DFT results

HSE06 fit to orders predicts that FeGaMnO₄ (Imma, No. 74) (transition: Curie) has a mean-field TC from exchange constants fitted to HSE06 energies of magnetic configurations of 425 K, a Weiss temperature θ from exchange constants fitted to HSE06 spin-configuration energies of -529 K and a magnon band width W_mag (HSE06 fit to spin configurations) of 55 meV.
HSE06 fit to orders gives inverse spinel Fe₂NiO₄ (Imma, No. 74) (transition: Curie) a mean-field TC from exchange constants fitted to HSE06 energies of magnetic configurations of 882 K, a Weiss temperature θ from exchange constants fitted to HSE06 spin-configuration energies of -859 K, a magnon band width W_mag (HSE06 fit to spin configurations) of 118 meV and a spin stiffness D (HSE06, fit to magnetic orderings) of 1204 meV Å².
HSE06 fit to orders gives ilmenite-type NiMnO3 (R-3) (transition: Curie) a mean-field TC from exchange constants fitted to HSE06 energies of magnetic configurations of 296 K, a Weiss temperature θ from exchange constants fitted to HSE06 spin-configuration energies of -225 K, a magnon band width W_mag (HSE06 fit to spin configurations) of 78 meV and a spin stiffness D (HSE06, fit to magnetic orderings) of 554 meV Å².
HSE06 fit to orders predicts that Cu₃Mn₄O₁₂Sr (Im3̄, No. 204) (transition: Curie) has a mean-field TC from exchange constants fitted to HSE06 energies of magnetic configurations of 219 K, a Weiss temperature θ from exchange constants fitted to HSE06 spin-configuration energies of -171 K, a magnon band width W_mag (HSE06 fit to spin configurations) of 152 meV and a spin stiffness D (HSE06, fit to magnetic orderings) of 132 meV Å².